Calculated properties

- Ga2Si2O5 [Fm-3m, no. 225]: HSE06 cell volume per atom 19.1 Å³ per atom
- orthorhombic indium tungstate, Ag interstitial: r2SCAN Ag binding energy (one added atom) -2.61 eV